Computed values

1. Y2Sc3InN6 (space group Cm, No. 8): DFT-LDA (remark: doubtful: it includes the strain energy of another functional's geometry) energy of mixing from Sc5InN6 and Y5InN6 in the C2/m structure 40.52 meV/atom